compound, symmetry, case, method, remark, result
Ba4As2O, I4mm, "(100) surface, 5.1 Å film", HSE06, -, electron affinity 1.25 eV
In2HfSe3, P21/m, "sheet, 2 layers", LDA, doubtful: the gap is so narrow that the bands may be inverted, electron effective mass 0.46 m_e